First-principles data

Crystal & Symmetry & Method & Remark & Enthalpy of mixing ΔH_mix from the Fm-3m end members Rb3CrF6 and Cs3CrF6 [meV atom⁻¹] \\
\hline
cubic Cs2RbCrF6 & Fm-3m, #225 & PBEsol & doubtful: the cell and its end members may not have kept one structure & -29.90 \\
CsRb2CrF6 & Fm-3m & PET-OMat-S (machine-learned potential) & doubtful: the cell and its end members may not have kept one structure & 38.59 \\